Crystal & System & Method & Remark & Solution energy (taking up wurtzite BeO and giving off wurtzite ZnO) [eV per Be] \\
\hline
7-cation-layer free-standing (0001) slab of hexagonal wurtzite ZnO (P63mc) & 2×2 periodicity with 2 × (OH⁻ on the positive-polarization face + H⁺ on the negative-polarization face), Be_Zn doping of 1 per 36 Å² cell in the outermost cation layer at the positive-polarization face & LDA on r²SCAN+rVV10 geometries & not checked against measurements & 0.714 \\